Computed values

With r2SCAN+rVV10, we obtain for a free-standing graphene sheet with a six-atom vacancy (one ring), N substituted at its 6 edge sites and one CH<sub>4</sub> molecule on top (saddle-point configuration for penetration) (remark: the molecule can also react with the sheet) a maximum displacement of the membrane atoms of 0.08 angstrom, an energy cost of deforming the sheet of 0.08 eV and a net spin moment of 0.00 μB.